Crystal	Space group	System	Method	Remark	Result	lab value
Ta₂W₂S₇Te	P3m1, #156	substitutional Nb on the W site (next to 3 S and 3 Te), substituted fraction x = 1/8	r2SCAN+D3(BJ)-ATM+SOC	doubtful: the cells may differ in a second way, such as a distortion that only some of them made, so their differences needn't come from the stated change	average DOS within approximately ±0.4 eV of the Fermi level 0.426 states/eV per atom	-
Li2S	P63/mmc	(11-20) surface, 7.8 Å film	r²SCAN	-	E_vac − E_CBM 1.4 eV	-
MgHgZn2Te2Se2	P1	-	HSE06	-	computed bandgap energy 1.7 eV	-
MgHg₂MnTe₄	P4̄m2, #115	-	HISS	-	highest spin moment of any atom 4.704 Bohr magnetons	-
GaAl₂BN₄	I4̄, #82	(100) facet, film 4.2 angstroms in thickness	PBEsol	-	ionization energy 5.4 eV	-
ZrVS₂Se₂	P2/m, #10	2D slab, 1-layer	TASK	-	total magnetic moment per atom 0.2 μ_B/atom	-
Sc₂Ni₆Si	C2/m, #12	(001) facet, film 10.7 angstroms in thickness	BEEF-vdW	doubtful: it includes the strain energy of another functional's geometry	γ_surf 1.5 J/m^2	-
GdPdSb	P6₃mc, #186	(101̄0) facet, film 7.9 angstroms in thickness	PBEsol	-	γ_surf 1.4 J/m^2	-
Mg2Si	Fm-3m	-	PBEsol	-	aggregate compressional wave velocity V_P 7.695 km s⁻¹; speed of sound (shear waves, polycrystal) 4.826 km s⁻¹; Θ_D (elastic) 572.8 K	Debye temperature 398 K
LaIrRhSnP	P4/nmm, #129	neutral La-site vacancy, calculated in a cell of 30 atoms	r²SCAN	-	average DOS within approximately ±0.4 eV of the Fermi level 0.466 states/eV per atom	-
magnesium metasilicate post-perovskite	Cmcm, #63	substitutional Pb on the Si site, 16.7% Pb doping	DD-RSH-CAM	-	computed largest energy gap near the Fermi level 6.170 eV; computed electronic gap between occupied and empty levels 6.170 eV	undoped MgSiO3 (enstatite, Pbca): band gap 8.8 eV (300 K, normal-incidence specular reflectance)
Zr₂TiGeO₈	I4̄, #82	substitutional Ga on the Ge site, substituted fraction x = 1/4	PBEsol	-	substitutional energy 1.8 eV	-
ZrTiNi2Si2	Amm2	-	optPBE-vdW	-	average DOS within approximately ±0.4 eV of the Fermi level 0.728 states/eV per atom	-
Ta3W5	Im-3m	neutral N interstitial, 32-atom cell	HISS	-	average DOS within approximately ±0.4 eV of the Fermi level 0.376 states/eV per atom	-
zinc metasilicate	R3m, #160	(112̄0) facet, film 7.8 angstroms in thickness	r²SCAN	-	ionization energy 7.3 eV	-
Zr₃Pd₃GeSi₂	Imm2, #44	-	PBEsol	-	V/N 18 A^3/atom	-
MgMnSi	P4/nmm	(100) surface, 9.5 Å film	LDA	-	WF 4.5 eV	-
Nb₄C₂SiGe	P6̄m2, #187	(112̄0) facet, film 6.4 angstroms in thickness	PET-OMAD-S (machine-learned potential)	-	γ_surf 2.5 J/m^2	-
RhSn₂	I4/mcm, #140	substitutional Li on the Sn site, substituted fraction x = 1/16	SevenNet-l3i5 (machine-learned potential)	-	substitutional energy -0.7 eV	-
HfAlC₂	P4/mmm, #123	(110) facet, film 11.3 angstroms in thickness	optB88-vdW	-	average DOS within approximately ±0.2 eV of the Fermi level 0.594 states/eV per atom	-
Zr6RuInSi	P-6	-	BLYP	-	average DOS within approximately ±0.4 eV of the Fermi level 1.150 states/eV per atom; enthalpy of mixing ΔH_mix from the P6̄2m end members Zr₆RuSi₂ and Zr₆RuIn₂ -11.55 meV per atom	-
YNiGa₂	Cmcm, #63	-	r²SCAN	-	average DOS within approximately ±0.4 eV of the Fermi level 0.389 states/eV per atom; G_VRH 55.29 GPa; VRH Young's modulus 140.1 GPa; Hill-averaged Poisson ratio 0.266; aggregate compressional wave velocity V_P 4.998 km s⁻¹; speed of sound (shear waves, polycrystal) 2.820 km s⁻¹	-
CaCuGa₂Si	C2, #5	-	N12	-	computed bandgap energy 0.0 eV	-
MgZrTiO₅	Cmc2₁, #36	substitutional N on the O site (site 5 of 5), 10% N doping	HSE06	-	lattice parameter along the a axis 3.831 Å; cell parameter along the b axis 10.10 Å; lattice parameter c 10.33 Å; mean distance between the dopant and its 3 nearest neighbours 2.166 Å; volumetric strain based on volume per atom 1.511 %	-
ScIn₂GaN₄	R3m, #160	substitutional P on the N site (next to 3 Ga and 3 In), 6.25% P doping	revPBE0	-	computed largest energy gap near the Fermi level 2.040 eV; computed electronic gap between occupied and empty levels 2.040 eV	-
AlAsSiS	P3m1	sheet, 3 layers	HSE06+D3	-	computed direct band gap 1.784 eV	-
La2Ti2SiO9	C2/m	Mn substituting for Ti (site 1 of 2), 1 in 4	r²SCAN	-	total magnetic moment per cell 3 Bohr magnetons; highest spin moment of any atom 2.591 Bohr magnetons	-
Ga2SeS	-	As substituting for S in a sheet, 1 in 8	PBEsol	-	total magnetic moment per cell 1 Bohr magnetons; highest spin moment of any atom 0.223 Bohr magnetons	-
Al₂Te₂BrI	Cm, #8	-	r2SCAN+D3(BJ)	-	lattice parameter along the a axis 15.49 Å; cell parameter along the b axis 4.108 Å; lattice parameter c 7.334 Å	-
Ti3Ru	P4/mmm	(110) surface, 8.6 Å film	PBEsol	-	average DOS within approximately ±0.2 eV of the Fermi level 0.999 states/eV per atom	-
Cu₅Ge	C2/m, #12	(100) facet, film 3.8 angstroms in thickness	r2SCAN+SOC	-	computed bandgap energy 0.0 eV	-
LiNbO3-type zinc metastannate	R3c, #161	substitutional Ru on the Zn site, substituted fraction x = 1/8	r2SCAN+D3(BJ)-ATM	-	computed largest energy gap near the Fermi level 2.086 eV; computed electronic gap between occupied and empty levels 0.000 eV	undoped ZnSnO3 (R3c): band gap 3.4 eV